{"compound": "GaInRh", "space_group": "P-62m", "method": "DFT-r2SCAN", "mean Bader charge (Rh) [e]": -0.95, "mean Bader charge (In) [e]": 0.59, "mean Bader charge (Ga) [e]": 0.36}
{"compound": "Ti5Sc", "space_group": "C2/c", "method": "DFT-r2SCAN", "mean Bader charge (Sc) [e]": 1.01, "mean Bader charge (Ti) [e]": -0.20}
{"compound": "Nb2Tl5S4Br9", "space_group": "Immm", "method": "r2SCAN+rVV10", "mean Bader charge (Tl) [e]": 0.70, "mean Bader charge (Nb) [e]": 1.77, "mean Bader charge (S) [e]": -0.39, "mean Bader charge (Br) [e]": -0.61}
{"compound": "NaPuMoO4(SO4)", "space_group": "I-4", "method": "r2SCAN+U", "mean Bader charge (Na) [e]": 0.91, "mean Bader charge (Pu) [e]": 2.31, "mean Bader charge (Mo) [e]": 2.80, "mean Bader charge (S) [e]": 4.07, "mean Bader charge (O) [e]": -1.26}
{"compound": "IrNi3La2P4", "space_group": "P-4m2", "method": "DFT-r2SCAN", "mean Bader charge (La) [e]": 1.57, "mean Bader charge (Ni) [e]": 0.01, "mean Bader charge (Ir) [e]": -0.64, "mean Bader charge (P) [e]": -0.63}
{"compound": "RuLa2PN", "space_group": "P4/nmm", "method": "DFT-r2SCAN", "mean Bader charge (La) [e]": 1.46, "mean Bader charge (Ru) [e]": -0.24, "mean Bader charge (P) [e]": -0.86, "mean Bader charge (N) [e]": -1.83}
{"compound": "Co4Ti3As4", "space_group": "Pm", "method": "DFT-r2SCAN", "mean Bader charge (Ti) [e]": 1.43, "mean Bader charge (Co) [e]": -0.18, "mean Bader charge (As) [e]": -0.89}
{"compound": "Cu15Si4", "space_group": "I-43d", "method": "DFT-r2SCAN", "mean Bader charge (Cu) [e]": -0.01, "mean Bader charge (Si) [e]": 0.03}